Simulation summary

the reaction cyclo[C(CH2CH3)(SiCl)CHCHCHCH]* → (EtCp)* + SiCl* on Ni/Si-terminated NiSi(010) (axes b < a < c) was studied in rev-vdW-DF2, where its C-Si distance in the transition state (breaking bond) equals 2.84 Å, its magnitude of the transition state's imaginary frequency (rigid slab) equals 127 cm-1, its net Bader charge on the adsorbate in the transition state equals -1.25 e and its zero-point correction to the forward barrier equals -0.06 eV.

Within rev-vdW-DF2, SiFCH3(ads) → CH3(ads) + SiF(ads) on TaSi2(10-12) with Si termination (remark: the barrier may be too low, as DFT didn't follow the whole path) is found to have a C-Si distance in the transition state (breaking bond) of 2.45 Å, a magnitude of the transition state's imaginary frequency (rigid slab) of 108 cm-1, a net Bader charge on the adsorbate in the transition state of -0.51 e and a zero-point correction to the forward barrier of -0.03 eV.

the reaction SiH3CH3* → CH3* + SiH3* on Si-terminated C54-TiSi2(111) was studied in rev-vdW-DF2, where its C-Si distance in the transition state (breaking bond) equals 2.27 Å, its magnitude of the transition state's imaginary frequency (rigid slab) equals 136 cm-1, its net Bader charge on the adsorbate in the transition state equals -0.48 e and its zero-point correction to the forward barrier equals -0.03 eV.

Within rev-vdW-DF2, breakdown of SiH(CH3)3* into SiH(CH3)2* and CH3* on an Ru(0001) surface carrying a preadsorbed Si layer of 11.8 atoms per nm² (cell cross-section 1.02 nm^2) (remark: the barrier may be too high, as the path starts above the reactants' lowest state; counts from the reactant's rearranged layer; the top may be too high, as its layer is in a higher form than the reactant's) is found to have a C-Si distance in the transition state (breaking bond) of 2.27 Å, a magnitude of the transition state's imaginary frequency (rigid slab) of 167 cm-1, a net Bader charge on the adsorbate in the transition state of -0.03 e and a zero-point correction to the forward barrier of -0.02 eV.